{"compound": "SrTiO3", "space_group": "R-3c", "system": "barium substitutional on strontium, site fraction 1/8", "method": "r²SCAN", "remark": "doubtful", "substitution energy E_sub [eV]": 0.34}
{"compound": "CuBSSe(010)", "space_group": "Cc", "system": "d_slab = 14.4 Å", "method": "HSE", "ionization energy [eV]": 5.85}
{"compound": "TaV3Ga2C2(11-20)", "space_group": "P3m1", "system": "d_slab = 5.9 Å", "method": "r2SCAN+D3(BJ)-ATM", "mean density of states in a window of roughly ±0.2 eV centred on E_F [states/eV per atom]": 0.648}
{"compound": "Fe8Si(101)", "space_group": "I4/mmm", "system": "d_slab = 12.5 Å", "method": "HSE", "calculated VBM–CBM gap [eV]": 0.00}
{"compound": "InSnI3", "space_group": "R-3", "method": "MACE-MPA-0 (machine-learned potential)", "K_0 [GPa]": 10}
{"compound": "YTi2Al4", "space_group": "I4/mmm", "method": "rMS-RPBEl", "calculated VBM–CBM gap [eV]": 0.00}
{"compound": "In2Ga5GeP2Sb6", "space_group": "Cm", "system": "intermediate pair configuration", "method": "HSE", "remark": "doubtful: it includes the strain energy of another functional's geometry", "pair interaction energy E_int (negative values indicate attraction) [eV]": -0.449}
{"compound": "Al(10-10)", "space_group": "R-3m", "system": "d_slab = 10.7 Å", "method": "SCAN+rVV10", "E_vac − E_F [eV]": 4.23, "experimental value": "Al (α-Al, fcc, Fm-3m): work function 4.28 eV"}